* orthorhombic ordered Sb2Se1.5Te1.5(010) slab (Immm), 9.1 Å slab: HISS work function Φ 4.44 eV
* tetragonal MnAu9Ag2 (P4/mmm), neutral O in an interstitial position (O_i), supercell of 24 atoms: HSEsol (remark: not the ground state) total spin magnetic moment of the cell 9.44 Bohr magnetons, largest local magnetic moment (spin contribution) 4.525 Bohr magnetons
* orthorhombic SnSi5C3Ge3 (Pmm2), B replacing C (B_C) (site 1 of 3), sublattice concentration 1/12: PBEsol substitution energy E_sub -0.95 eV
* monoclinic BaAu4As2(100) slab (C2/m), 12.0 Å slab: r2SCAN average nearest-neighbor distance ⟨dNN⟩ 2.596 Å, film thickness measured between the outermost atomic centers 11.05 Å, minimum atomic pair distance r_min 2.401 Å
* tetragonal AuAg2Sn (P4/mmm), Cd replacing Sn (Cd_Sn), sublattice concentration 1/8: r2SCAN density of states within about 0.4 eV of the Fermi energy 0.292 states/eV per atom
* MgHgCdTe3 (P3m1), Cu substituting for Cd (site 2 of 2), 16.7% Cu: r2SCAN (remark: doubtful) total spin magnetic moment of the cell 0.327 Bohr magnetons, largest local magnetic moment (spin contribution) 0.076 Bohr magnetons
* tetragonal ordered CaAu5Al0.5Ga0.5 (P-4m2): HSE06 calculated E_gap 0.00 eV
* chalcopyrite magnesium silicon arsenide (I-42d), Bi replacing Mg (Bi_Mg), sublattice concentration 1/16: AM05 (remark: doubtful: it includes the strain energy of another functional's geometry) substitution energy E_sub 2.50 eV
* monoclinic Y6Te3Se2 (C2/m), neutral Se vacancy (V_Se), supercell of 33 atoms: HSE12 density of states within about 0.4 eV of the Fermi energy 0.479 states/eV per atom
* Co3Pd2Ni3 (R3m), (11-20) surface, 3.8 Å film: PET-OMat-S (machine-learned potential) specific surface energy 1.98 J/m²
* ZrNiSi2 (Cmcm): PBEsol density of states within about 0.2 eV of the Fermi energy 0.204 states/eV per atom, G_VRH 74.77 GPa, modulus of elasticity (Hill average) 195.8 GPa, Poisson's ratio (Voigt–Reuss–Hill average) 0.309, vL (polycrystal) 6.741 km s⁻¹, transverse acoustic velocity vT in polycrystalline form 3.541 km s⁻¹
* cubic Cs2TlMnCl6(110) slab (Fm-3m), 14.9 Å slab: r²SCAN+rVV10 (remark: doubtful: it includes the strain energy of another functional's geometry) specific surface energy 0.27 J/m²
* orthorhombic AgCuIn2Bi2 (F222), neutral Ag vacancy (V_Ag), supercell size: 36 atoms, reference: pure elements: BEEF-vdW (remark: doubtful: it includes the strain energy of another functional's geometry) formation enthalpy -0.16 eV
* LaLuO3 (C2/m): r²SCAN+D4 (remark: doubtful: the cell and its end members may not have kept one structure) mixing energy relative to Lu2O3 and La2O3 in the P-3m1 structure 46.56 meV atom⁻¹
* tetragonal PdCu4Au2 (P-4m2): PBEsol average volume per atom 14.4 A^3/atom
* cubic Rb2NbCl6 (Fm-3m): vdW-DF3-opt1 density of states within about 0.4 eV of the Fermi energy 0.755 states/eV per atom
* tetragonal Pd3Cu2(101) slab (P4/mmm), 10.8 Å slab: HSEsol work function Φ 4.90 eV
* Ru2NiCu (P4/mmm), Fe substituting for Cu, 1 in 9: r2SCAN (remark: doubtful: the cells may be in different spin or electronic states, so their differences needn't come from the stated change) substitution energy E_sub -0.55 eV
* α-lead(II) chloride(001) slab, 10.0 Å slab: PET-MAD-S 1.6 (machine-learned potential) specific surface energy 0.32 J/m²
* ferroelectric lithium tantalate, Fe replacing Li (Fe_Li), sublattice concentration 1/8: LAK (remark: doubtful: it includes the strain energy of another functional's geometry) substitution energy E_sub 4.10 eV
* triclinic Co4PdPt5Ni2 (P1): HSE06 (remark: doubtful: it includes the strain energy of another functional's geometry) mixing energy relative to Co2Pd3Ni and Co2Pt3Ni in the Cm structure -0.572 meV atom⁻¹
* tetragonal Ti3Co5Al2(110) slab (P4/mmm), 6.2 Å slab: r2SCAN (remark: doubtful) specific surface energy 2.31 J/m²
* tetragonal TaPd6Bi (P4/mmm), neutral Pd vacancy (V_Pd) (next to 8 Pd and 4 Ta), supercell of 32 atoms: LDA density of states within about 0.4 eV of the Fermi energy 0.569 states/eV per atom
* monoclinic Cu2HgSiSeSTe2 (Cm): HSE06 enthalpy of formation -0.33 eV atom⁻¹